Computed values

At the r²SCAN level, the Ag₂BeSnTe₄ (112) surface (I-42m) shows a surface energy σ of 0.31 J m⁻². At the r²SCAN level, the dinickel germanide (013) surface (Pnma) (NSP calculation) shows a surface energy σ of 1.50 J m⁻². According to r²SCAN, the (10-10) surface of Zr5Pb3Sn (P63/mcm) has a surface energy σ of 1.25 J m⁻². According to r²SCAN, the (40-1) surface of Fe4Rh3 (C2/m) has a surface energy σ of 2.26 J m⁻². According to r2SCAN+rVV10, the CuGeAsTe (012) surface (I2₁2₁2₁) has a surface energy σ of 0.65 J m⁻². According to r²SCAN, the La₄O₄SeS₂ (100) surface (Amm2) has a surface energy σ of 0.83 J m⁻². At the r²SCAN level, the Os₂Pt (010) surface (Cmcm) shows a surface energy σ of 2.11 J m⁻². At the r2SCAN+rVV10 level, the hexagonal yttrium indium oxide (10-10) surface (P6₃cm) shows a surface energy σ of 1.41 J m⁻².